| Crystal | Space group | Theory | Result |
|---|---|---|---|
| MnGaAl | P4/nmm | r²SCAN | ρ 5.64 g/cm³; energy relative to competing phases 51 meV/atom; cohesive energy Ec 3.40 eV per atom; density of states at the Fermi energy 0.35 per eV per atom |
| Fe10 O11 | P-1 | r²SCAN+U | magnetic moment per atom 0.0 Bohr magnetons per atom |